- YScTi$_{4}$Co$_{2}$ (#6): DFT (LDA) (remark: doubtful: the average over energy may be far from the value at the Fermi level itself, and can even change the other way) density of states within about 0.2 eV of the Fermi level 1.314 states/eV per atom
- SrPbCu$_{2}$As$_{2}$ (#164), keeping the SrCaCu$_{2}$As$_{2}$ lattice: DFT-r2SCAN density of states within about 0.2 eV of the Fermi level 0.124 states/eV per atom
- Ti2NbSe3Te3 (P3m1), on the lattice of Hf2NbSe3Te3: v2-sregTM density of states within about 0.2 eV of the Fermi level 0.626 states/eV per atom
- Mo$_{2}$Cr$_{2}$C$_{3}$ (#12): DFT-PBEsol density of states within about 0.2 eV of the Fermi level 0.650 states/eV per atom
- NbMoTe$_{4}$ (#160), 1.5 GPa: LAK density of states within about 0.2 eV of the Fermi level 0.462 states/eV per atom
- AgAu4AlSn2 (Pmm2): DFT-r2SCAN density of states within about 0.2 eV of the Fermi level 0.307 states/eV per atom
- AlW8 (I4/mmm): OFR2 density of states within about 0.2 eV of the Fermi level 0.537 states/eV per atom
- Ru$_{4}$Zn$_{3}$Sn (#139): DFT (LDA) density of states within about 0.2 eV of the Fermi level 1.341 states/eV per atom, shear modulus (Hill average) 81.39 GPa, Young's modulus (Hill average) 217.9 GPa, elastic constant C11 375.9 GPa, elastic constant C12 94.33 GPa, elastic constant C13 200.6 GPa
- TaNi$_{6}$As (#123): LAK density of states within about 0.2 eV of the Fermi level 0.725 states/eV per atom
- RuCu3Al5 (I-4m2): optB88-vdW density of states within about 0.2 eV of the Fermi level 0.458 states/eV per atom
- Cu3In2Sn (Amm2): BEEF-vdW density of states within about 0.2 eV of the Fermi level 0.360 states/eV per atom
- Co$_{2}$Ir$_{3}$Al$_{4}$ (#47): DFT-r2SCAN density of states within about 0.2 eV of the Fermi level 0.480 states/eV per atom, spin polarisation near the Fermi level -39.09 %, largest spin moment on one atom 2.134 μB
- TiSn$_{2}$Se$_{6}$, two-dimensional crystal, in-plane strain: +4%, biaxial: DFT-PBEsol density of states within about 0.2 eV of the Fermi level 0.269 states/eV per atom, energy relative to the unstrained cell 26.83 meV/atom, mean in-plane stress, positive in tension 2.434 N/m
- IrAgCu$_{2}$Al$_{4}$ (#156): DFT-PBEsol density of states within about 0.2 eV of the Fermi level 0.233 states/eV per atom
- CoAg$_{2}$Sn$_{4}$ (#12): DFT-r2SCAN density of states within about 0.2 eV of the Fermi level 0.314 states/eV per atom, shear modulus (Hill average) 39.45 GPa, Young's modulus (Hill average) 101.5 GPa, Poisson's ratio (Hill average) 0.287, longitudinal speed of sound in a polycrystal 3.966 km/s, transverse speed of sound in a polycrystal 2.169 km/s
- NiAg2Cu4 (R3m), at 10 GPa: DFT-r2SCAN density of states within about 0.2 eV of the Fermi level 0.380 states/eV per atom, spin polarisation near the Fermi level -22.52 %, largest spin moment on one atom 0.462 μB
- Hg$_{3}$Ga$_{3}$Se$_{4}$Te$_{2}$, two-dimensional crystal: PBEsol+D3(BJ) density of states within about 0.2 eV of the Fermi level 0.265 states/eV per atom
- MoSn2S2Se4 (P3m1), at 3 GPa: DFT-r2SCAN density of states within about 0.2 eV of the Fermi level 0.162 states/eV per atom
- ScRhPtSn (I-4m2), +1.5% biaxial strain in the (110) plane: DFT (LDA) density of states within about 0.2 eV of the Fermi level 0.493 states/eV per atom, mean Fermi velocity 2.641 10⁵ m/s
- InTi$_{2}$C (#166): DFT-PBEsol density of states within about 0.2 eV of the Fermi level 0.349 states/eV per atom, mean Fermi velocity 4.181 10⁵ m/s
- Sn$_{2}$SiC (#160): r²SCAN+SOC (remark: doubtful) density of states within about 0.2 eV of the Fermi level 0.300 states/eV per atom
- Sr4RhAg3 (R-3m): DFT (LDA) density of states within about 0.2 eV of the Fermi level 0.513 states/eV per atom
- B19 MoRh, uniaxial ε_[100] = +2.4%, ε$_{⊥}$ = 0: v2-sregTM density of states within about 0.2 eV of the Fermi level 0.813 states/eV per atom, mean Fermi velocity 5.058 10⁵ m/s
- CoPdAs (#129): r²SCAN-L density of states within about 0.2 eV of the Fermi level 0.215 states/eV per atom
- Au$_{6}$CuAl$_{2}$ (#12): DFT-r2SCAN density of states within about 0.2 eV of the Fermi level 0.265 states/eV per atom
- ScPtAuCu (#47), biaxial ε$_{∥}$ = +2.25%, (001) plane: LAK density of states within about 0.2 eV of the Fermi level 0.556 states/eV per atom, mean Fermi velocity 4.570 10⁵ m/s
- cubic Laves phase PuPt$_{2}$: rMS-RPBEl (remark: doubtful: the average over energy may be far from the value at the Fermi level itself, and can even change the other way) density of states within about 0.2 eV of the Fermi level 2.602 states/eV per atom
- Sb$_{4}$SeTe$_{5}$ (#44): r²SCAN-L density of states within about 0.2 eV of the Fermi level 0.586 states/eV per atom
- W$_{4}$Mn$_{3}$ (#166): DFT (LDA) density of states within about 0.2 eV of the Fermi level 0.997 states/eV per atom, spin polarisation near the Fermi level 45.39 %, largest spin moment on one atom 1.974 μB
- Ta$_{4}$Pd$_{3}$Au (#6): r²SCAN+SOC density of states within about 0.2 eV of the Fermi level 0.641 states/eV per atom
- NbGeO$_{4}$ (#82): optB86b-vdW density of states within about 0.2 eV of the Fermi level 0.526 states/eV per atom
- HfZr$_{2}$STe$_{5}$ (#8): vdW-DF3-opt1 density of states within about 0.2 eV of the Fermi level 0.237 states/eV per atom